Simulation summary

compound  case  functional  remark  dissociation energy D_0 [eV]
gas-phase cleavage of the parent ion SbH2(NiPr2)⁺ into the fragment ion SbH(NiPr2)⁺ and atomic H  -  ωB97M-V//ωB97X-D3(BJ)  not checked against measurements; the ion is at best metastable  1.90
the gas-phase dissociation W(CO)4(py)⁺ → W(CO)3(py) + CO⁺  py: pyridine  ωB97M-V//ωB97X-D3(BJ)  not checked against measurements; far from the other functionals  9.21
gas-phase dissociation Y(NMe2)2(OH)⁻ → Y(NMe2)(OH) + NMe2⁻  -  ωB97M-V//ωB97X-D3(BJ)  not checked against measurements  3.35
gas-phase dissociation La(OAc)3⁺ (rearranged) → La(OAc)2 + OAc⁺ (rearranged)  -  ωB97M-V//ωB97X-D3(BJ)  not checked against measurements  4.30
gas-phase dissociation SbMe2(OSiMe3)⁺ → SbMe(OSiMe3)⁺ + CH3  -  ωB97M-V//ωB97X-D3(BJ)  not checked against measurements  1.59
gas-phase dissociation CoCp(thf)⁺ → Co(thf) + Cp⁺  thf: tetrahydrofuran  ωB97M-V//ωB97X-D3(BJ)  not checked against measurements  6.20
gas-phase dissociation VEt3(OH)⁺ → VEt2(OH)⁺ (rearranged) + C2H5  -  ωB97M-V//ωB97X-D3(BJ)  not checked against measurements  1.61
gas-phase dissociation CrCpF⁺ → CrCp + F⁺  -  ωB97M-V//ωB97X-D3(BJ)  not checked against measurements  16.00
gas-phase dissociation Sn(Me-amd)2⁺ → Sn(Me-amd)⁺ + Me-amd  Me-amd: N,N'-dimethylacetamidinato  ωB97M-V//ωB97X-D3(BJ)  not checked against measurements  2.10
the gas-phase dissociation PtMe3(NH2)⁺ → PtMe2(NH2)⁺ + CH3  -  ωB97M-V//ωB97X-D3(BJ)  not checked against measurements  1.71
gas-phase dissociation V(NtBu)F3⁻ → V(NtBu)F2⁻ + F  -  ωB97M-V//ωB97X-D3(BJ)  not checked against measurements  5.26
gas-phase dissociation Mg(EtCp)(NH2)⁻ → Mg(NH2) + EtCp⁻  -  ωB97M-V//ωB97X-D3(BJ)  not checked against measurements; the ion is at best metastable  1.76